Rh4PtGa5(110) [P4/mmm], slab thickness = 8.3 Å; PET-OMat-S (machine-learned potential); surface energy γ 1.1 J/m^2
Pd2Te3(10-10) [P-3m1], slab thickness = 3.5 Å; HSE06 (remark: doubtful: it includes the strain energy of another functional's geometry); surface energy γ 0.1 J/m^2
CoCu(10-11) [R-3m], slab thickness = 6.4 Å; PBEsol; surface energy γ 2.3 J/m^2
CaCdPH(11-20) [P63mc], slab thickness = 4.2 Å; r2SCAN; surface energy γ 0.7 J/m^2
AgGaOS(001) [P21/c], slab thickness = 14.6 Å; r2SCAN (remark: doubtful: it includes the strain energy of another functional's geometry); surface energy γ 0.5 J/m^2
VHfTaC3(110) [I4mm], slab thickness = 8.8 Å; SevenNet-l3i5 (machine-learned potential); surface energy γ 1.6 J/m^2
W7Mo5(100) [C2/m], slab thickness = 20.0 Å; HSE12s (remark: doubtful: it includes the strain energy of another functional's geometry); surface energy γ 3.6 J/m^2
fluorite-type PtSn2(110), slab thickness = 6.8 Å; LDA (remark: doubtful: it includes the strain energy of another functional's geometry); surface energy γ 0.9 J/m^2
SrIrIn2(001) [Cmcm], slab thickness = 8.0 Å; MACE-MPA-0 (machine-learned potential); surface energy γ 0.7 J/m^2
Ge2SbTe4(110) [C2/m], slab thickness = 11.6 Å; LDA (remark: doubtful: it includes the strain energy of another functional's geometry); surface energy γ 0.5 J/m^2
TaMo(100) [P4/nmm], slab thickness = 9.6 Å; r2SCAN; surface energy γ 3.5 J/m^2
ZrCuGa(11-20) [P-6m2], slab thickness = 6.2 Å; HSE06 (remark: doubtful: it includes the strain energy of another functional's geometry); surface energy γ 1.9 J/m^2